We ran r²SCAN on La2RhGa10 in I4/mmm and found that its bulk-to-shear modulus ratio is 2.93.
When Hf3Mn2Ir in P4/mmm is calculated with r²SCAN, the bulk-to-shear modulus ratio is 3.12.
We ran r²SCAN on SrPtSbO6 in P312 and found that its bulk-to-shear modulus ratio is 2.82.
We ran r²SCAN on Hf4AuC2Sb in P-6m2 and found that its bulk-to-shear modulus ratio is 3.02.
When SrIrO3 in R-3c is calculated with r²SCAN, the bulk-to-shear modulus ratio is 2.78, the longitudinal wave speed cL is 5.63 km/s, the transverse elastic wave velocity vt is 2.78 km/s, the Debye velocity is 3.12 km/s, the Debye temperature is 402 K and the κ_min is 1.2 W m-1 K-1.
We ran r²SCAN on Sc2Ni6B in Fm-3m (remark: metallic, and in good metals electrons carry most of the heat) and found that its bulk-to-shear modulus ratio is 5.71, its transverse elastic wave velocity vt is 2.09 km/s, its Debye velocity is 2.37 km/s, its Debye temperature is 310 K and its κ_min is 1.0 W m-1 K-1.
When FeAl2Si2 in C2/m is calculated with r²SCAN (remark: metallic, and in good metals electrons carry most of the heat), the bulk-to-shear modulus ratio is 1.64, the longitudinal wave speed cL is 7.95 km/s, the transverse elastic wave velocity vt is 4.60 km/s, the Debye velocity is 5.11 km/s, the Debye temperature is 632 K and the κ_min is 1.6 W m-1 K-1.
We ran r²SCAN on Mg3AgIn12 in P4/mmm and found that its bulk-to-shear modulus ratio is 8.38, its transverse elastic wave velocity vt is 0.91 km/s, its Debye velocity is 1.03 km/s and its Debye temperature is 107 K.
We ran r²SCAN on TiMnCoRh in F-43m and found that its bulk-to-shear modulus ratio is 2.74.
We ran r²SCAN on PtAuSbO6 in C2/c and found that its bulk-to-shear modulus ratio is 2.10, its longitudinal wave speed cL is 4.69 km/s, its transverse elastic wave velocity vt is 2.53 km/s, its Debye velocity is 2.83 km/s, its Debye temperature is 363 K and its κ_min is 1.0 W m-1 K-1.
When ZrTiN in C2/m is calculated with r²SCAN, the bulk-to-shear modulus ratio is 1.99.
We ran r²SCAN on Ti6Co7Ga16 in I4/mmm and found that its bulk-to-shear modulus ratio is 1.96.